Computed values

NbOCl<sub>2</sub>Br (space group C2/m) (at 8 GPa) was studied in r2SCAN+D3(BJ), where its mean atomic volume equals 19.4 A^3/atom.

Within HSE06, the V-Ni compound VNi (space group P2<sub>1</sub>/m) (-1.6% axial strain in the [010] direction) is found to have a mean atomic volume of 11.4 A^3/atom.

Within WC, elpasolite YNaCs<sub>2</sub>F<sub>6</sub> is found to have a mean atomic volume of 18.3 A^3/atom.

Within r2SCAN+D3(BJ), ZrPtS2Se2 (space group P3m1) is found to have a mean atomic volume of 22.0 A^3/atom.